Calculated properties

Within HSE06-D3(BJ)//r2SCAN+rVV10 with a ωB97M-V cluster correction, the etch step (*O)3Si(CH3) + Cl(g) → (*O)3Si(CH2•) + HCl(g) (Cl• taking H) on hydroxylated α-cristobalite SiO2(101) (4.9 OH/nm², single silanols) (1.63 nm² cell) (remark: not checked against measurements; the product is barely a minimum) is found to have an energy required to desorb the volatile reaction product of 0.26 eV.
Within RPBE//r2SCAN+rVV10, the etch step (*N)Si(OH)3 + H2O(g) → *NH + Si(OH)4(g) (H2O breaking the last Si-N back bond, with a neighbouring group of the surface as the proton's relay; once the site has reacted with 2 H2O) on amorphous Si3N4 with 4.3 NH2 and 4.3 NH per nm² (at the Si that starts bonded to O at 1.63, O at 1.64, O at 1.64 and N at 1.71 Å, whose 1.71 Å bond breaks, 1.16 nm² cell) (remark: not checked against measurements; a better way to the gas may need less; its edge-sharing tetrahedra may be unusually reactive; one patch of a glass that a learned potential made; one site of one small amorphous model; the surface is metastable, as it has a lower form) is found to have an energy required to desorb the volatile reaction product of 0.38 eV.